Within r²SCAN+rVV10, the etch step (*P)2(*PH)GaF → the surface without it + GaF(g) (GaF leaving; once the site has reacted with 1 HF) on clean GaP(110) (1.25 nm² cell) (remark: a structure isn't fully relaxed; it's only for a move to another site; its electronic state is in doubt; the saddle may be that of another motion) is found to have a Bader charge on the reacting Ga atom in the transition state of 0.99 e.
The reaction O-InCl2* + H2O → O-InCl(OH)* + HCl (co-reactant's ligand exchange; following O-H* + InCl3 → O-InCl2* + HCl; the grafted In is bonded to one O and two OH of the surface) on hydroxylated β-Ga2O3(010), with 5.8 terminal OH and 5.8 bridging OH per nm² (1.37 nm² cell) was studied in r²SCAN+rVV10, where its Bader charge on the reacting Ga atom in the transition state equals 2.05 e, its Bader charge on the reacting In atom in the transition state equals 1.94 e, its Bader charge on the reacting Cl atom in the transition state equals -0.51 e, its Bader charge on the reacting O atom in the transition state equals -1.22 e and its Bader charge on the reacting H atom in the transition state equals 0.44 e.